Calculated properties

Within ωB97X-D3(BJ), the gas-phase protolysis Ti(CH3)2Cp2 + HCl → Ti(CH3)Cp2Cl + CH4 is found to have a Ti-Cl distance (new bond in the first product) of 2.32 Å, a Ti-Cl Mayer bond order (new bond in the first product) of 1.06, a Hirshfeld charge on the Ti in the first product of 0.32 e, a H-C distance (new bond in the second product) of 1.10 Å and a H-C Mayer bond order (new bond in the second product) of 1.00.

The reaction Zn-O + HF → Zn-F + H-O of one molecule with one Zn-O bond in vitreous ZnSnO₃ (at one 1.93 Å bond picked as typical, with the attacked Zn bonded to 4 O, and the leaving O to 3 Zn and 1 Sn at angles of 110°, 119° and 126° to the bond, before the molecule comes) was studied in r²SCAN+rVV10 (remark: a learned potential made the glass), where its Bader charge of the attacked Zn equals 1.32 e and its Bader charge of the leaving O equals -1.26 e.

An O atom (bonded to 1 In and 3 Zn; 2.90 Å from the defect) at interstitial H (charge -1; as H on metal; nearest metals Zn at 1.6 Å, Zn at 1.7 Å, Zn at 2.4 Å, Zn at 2.5 Å and In at 3.1 Å) in amorphous oxide of In and Zn in the atomic ratio 1:5 was studied in LAK on r²SCAN geometries (remark: such values missed their lab check; a learned potential made the glass; usually not the lowest form at this charge), where its quadrupole coupling C_Q of ¹⁷O equals -2.03 MHz.

grain-boundary diffusion of Mg in the Σ9 (114)[11̄0] symmetric tilt boundary of bcc Mo was studied in DFT (PBEsol) (remark: the same calculation in r2SCAN missed its lab check), where its activation energy including any defect formation (along [22-1]) equals 3.67 eV.

an N dangling bond (backed by two Si) with added H near the interface of Si₃N₄ on the polar faces of Al₀.₂₅Ga₀.₇₅N (5.4 Å into amorphous Si₃N₄ from interface 1 (metal-polar Al₀.₂₅Ga₀.₇₅N(0001)/Si₃N₄)) was studied in r2SCAN meta-GGA (remark: one site in one model; a lower structure may be missing; not checked against measurements), where its binding energy (positive if bound) relative to a free H atom (Fermi level at mid-gap of Al0.25Ga0.75N) equals 4.64 eV and its binding energy (positive if bound) relative to a free H atom (Fermi level at the CBM of Al0.25Ga0.75N) equals 3.24 eV.

A Zr substitutional on Hf (Zr_Hf) in o-HfO₂ (Pca2₁) (charge -1, spin 1/2, about C1 symmetry, nucleus: Hf with 7 O at 2.05 to 2.23 Å, 3.39 Å from the atom with the most spin) was studied in DD-PBE0 on HSE06 geometries (remark: the electron may be partly the host's own), where its net spin on the atom (in its Voronoi cell) equals 0.031 electrons.

inward diffusive transport of hydrogen at the stepped (211)-oriented Rh surface (weakest-bound of 11 H adatoms per supercell (15.5 atoms/nm²), from its preferred subsurface site in the top 2.15 Å to its preferred site 2.15 to 4.3 Å below the surface, others still adsorbed) was studied in BEEF-vdW on rescaled rev-vdW-DF2 geometries (remark: not checked against measurements), where its overall barrier (without zero-point energy) equals 0.41 eV.

MgZnO2 (Pmc21) with Al on 12.5% of the Mg sites (2.6×10²¹ cm⁻³) (ordered alloy, periodic array of neutral dopants, at the undoped r2SCAN lattice, no spin-orbit coupling) was studied in HSE06 on r²SCAN geometries (remark: this method missed its lab check), where its Fermi level above the valence band edge equals 5.205 eV, its rise of the absorption edge equals 1.389 eV, its optical effective mass of the electrons equals 0.549 m_e and its unscreened plasma energy equals 2.58 eV.